DFT results

According to r2SCAN+rVV10, HCl on mono-F-terminated Si(100)-(2×1), both dimer atoms carrying one F each (0.85 intact molecules per nm²) has a smallest H-acceptor separation among adsorbate-donated Cl-H···F hydrogen bonds of 1.95 Å and a largest Δr(Cl–H) upon adsorption of 0.008 Å.

At the transition-state theory on optB88-vdW//r2SCAN+rVV10 level, the reaction [C4H11O3Si]* + Ru(tmm)(CO)3 → [C4H11O3Si]Ru(tmm)(CO)2* + CO (Ru(tmm)(CO)3 = tricarbonyl(trimethylenemethane)ruthenium) at a full inhibitor layer of butyltrihydroxysilane (bound by Si(nBu)(OH)3 → SiC4H11O3* + H*; 2.8 per nm²), less one molecule per cell, on methylated amorphous SiO2 as a model for SiOCH, with 2.8 Si–CH3 nm⁻² and 1.4 OH nm⁻² (1.45 nm² supercell, gas pressure 10 Pa) (remark: not checked against measurements; an unconfirmed saddle; one patch of a glass that a learned potential made; the slab may have a lower form; with estimated vibrations) shows a base-10 logarithm of the per-site net rate in s⁻¹ at 150 °C, assuming no competing reactions of -13.0, a base-10 logarithm of the per-site net rate in s⁻¹ at 250 °C, assuming no competing reactions of -10.7 and a base-10 logarithm of the per-site net rate in s⁻¹ at 350 °C, assuming no competing reactions of -9.0.

At the r2SCAN + a Boltzmann size-effect model level, tetragonal WSi2 (I4/mmm) ((101) top surface, current in that plane and perpendicular to [010], single crystal with fully diffuse surfaces) (remark: not checked against measurements; its bulk resistivity comes from a calculation that missed its lab check) shows an electrical resistivity as a 5 nm thin film at 295 K of 57.8 micro-ohm cm, an electrical resistivity as a 10 nm thin film at 295 K of 35.2 micro-ohm cm and an electrical resistivity as a 20 nm thin film at 295 K of 22.6 micro-ohm cm.

According to PBEsol ΔSCF on HSE06 geometries, an added Al atom (bonded to 5 O at 1.78 to 2.03 Å; 2.3 Å into the amorphous InGaZn4O7 from the interface) at Al on Zn's site with added H (charge +2; 2.2 Å into the amorphous InGaZn4O7 from the interface) in a stack of amorphous Al2O3 film on amorphous InGaZn4O7 (remark: atoms' shifts narrowly missed their lab check; one small model of the interface; includes a wider rearrangement of the stack; the frozen core made Al's shifts 12% off in test molecules; includes this model's interface dipole) has a ΔE_B(Al 2p) referenced to the average line position inside the a-Al2O3 layer without the defect of 0.37 eV, an Al 2p binding energy shift due to initial-state effects, relative to the line averaged over the interior of the amorphous Al2O3 before the defect is introduced of 0.78 eV and a core-hole relaxation contribution to the Al 2p chemical shift vs. the defect-free a-Al2O3 interior average of -0.41 eV.

At the r2SCAN+rVV10 level, an M-phase (P21/c) Hf0.5Zr0.5O2 (001) film with 6 layers of metal ions and vacuum on both sides (alternating Hf/Zr planes, (1×2) surface cell, no adsorbates) (remark: not checked against measurements; the k-mesh can miss a band edge) shows a mean electron affinity χ of the two faces, referenced to the bulk conduction band minimum of 3.66 eV.

According to PBEsol on HSE06 geometries, the hydrogen–vacancy complex (H_i–Va_Al) in alpha-Al2O3 (spin-1/2 center with charge -1 and roughly C1 symmetry) has a net unpaired spin on all aluminum atoms combined of 0.00 electrons, a net unpaired spin on all hydrogen atoms combined of 0.00 electrons and a net unpaired spin on all oxygen atoms combined of 1.00 electrons.

According to B2GP-PLYP-D3(BJ)//ωB97X-D3(BJ), gaseous ZnI (name: zinc monoiodide) (remark: not checked against measurements; probably a little low, as the bonds to iodine come out too short) has a VEA of 1.89 eV and an anion vertical electron detachment energy (VEDE) of 2.58 eV.

At the r²SCAN level, C at an interstitial site near the interface between (1-100)-oriented 4H-SiC and its SiO2 overlayer (3.9 Å into the 4H-SiC from interface 1, bonded to 1 C + 2 Si at charge +2, bonded to 1 C + 3 Si at charge -2) (remark: one site in one model; shallow levels aren't counted) shows a stable charge state at the VBM of 4H-SiC of 2 e and a stable charge q for a Fermi energy at the 4H-SiC conduction-band edge of -2 e.

At the PBE0-D3(BJ)//ωB97X-D3(BJ) level, the reaction CrOF3(g) → CrF3(g) + O(g) (remark: not checked against measurements) shows a BDE(0 K) of 3.48 eV.

At the ωB97X-D3(BJ) level, gas-phase ligand exchange between AlCl3 and AlH(CH3)2 to form AlHCl2 and Al(CH3)2Cl shows a r(Al–H) for the bond formed in the first product of 1.56 Å, a Mayer's bond order for the new aluminum-hydrogen bond in the first-listed product of 0.96, a Hirshfeld charge of Al in the first product of 0.54 e, a r(Al–Cl) for the bond formed in the second product of 2.11 Å, a Mayer bond order (MBO) of the newly formed Al–Cl bond in the second product of 1.14 and a charge on the aluminum centre in the second product by Hirshfeld partitioning of 0.58 e.

According to harmonic transition-state theory on rev-vdW-DF2, the cyclo[CH(CH2CH3)CH2CH2CH2CH2](a) → cyclo[C(CH2CH3)CH2CH2CH2CH2](a) + H(a) step on a CoSi2(111) slab with Si termination (remark: this method missed its lab check on barriers) has a log10 of the forward rate constant in s⁻¹ at 200 °C of 0.8, a log10 of the forward rate constant in s⁻¹ at 300 °C of 2.8, a log10 of the forward rate constant in s⁻¹ at 400 °C of 4.3, a log10(k_rev/s⁻¹) at 300 °C, per site at unit coverages of 3.8 and a base-10 logarithm of the reactive sticking coefficient at 300 °C of -9.5.

According to r2SCAN on r2SCAN+rVV10 geometries, a free-standing (011) slab of polar orthorhombic (Pca21) ZrO2 with 8 cation layers (c as polar axis, positive polar surface decorated with F⁻ and negative one with H⁺, areal density 1 per 38 Å² each) (remark: not checked against measurements; sensitive to the arrangement of H) has a vacuum level difference between the polar faces (positive minus negative) of 2.39 eV.

At the LC-ωPBE-D3(BJ)/SMD//B3LYP-D4 with no outer waters and a literature proton hydration energy level, the acid dissociation [VOCl2(H2O)3]⁺ ⇌ [VOCl2(OH)(H2O)2] + H⁺ in water (remark: the same calculation in ωB97M-V/SMD missed its lab check; the method's mean absolute error on like measurements is 4.1 log units) shows a pKa value at 25 °C of -11.8.

At the transition-state theory on rev-vdW-DF2//r2SCAN+rVV10 level, the reaction Mo(CO)6 → Mo(CO)5* + CO* at a full inhibitor layer of C6H6 (bound by C6H6 → C6H5* + ½ H2; 2.6 per nm²), less one molecule per cell, on clean molybdenum (110) surface (1.54 nm² supercell, gas pressure 10 Pa) (remark: not checked against measurements; no saddle was found; the products lie above the transition state; with estimated vibrations) shows a log₁₀ of the forward reaction rate per surface site (s⁻¹) at 250 °C, back reaction ignored of 4.2.

According to DD-RSH-CAM, an interstitial lithium atom (Li_i) in sinoite (Si2ON2) (remark: this charge state isn't settled) has a shortest Li–O bond length, q = -1 of 1.76 Å and a shortest Li–O bond length, q = -3 of 1.78 Å.

At the RPBE on rescaled r2SCAN geometries level, an unsupported Ø 0.49 nm nanowire with [111] axial orientation, made of Nb (#229) (3 atoms/cell) (remark: this method missed its lab check on elements' work functions) shows an electron work function of 3.72 eV.